First-principles data

crystal & symmetry & functional & density [g/cc] & average nearest-neighbor distance ⟨d$_{NN}$⟩ [Å] & length of lattice vector a [Å] & Si-site bond length averaged over the 6 nearest neighbours [Å] \\
\hline
Sc4SiTe3 & Pm-3m & GGA-PBEsol & 5.267 & 2.855 & 5.711 & 2.855 \\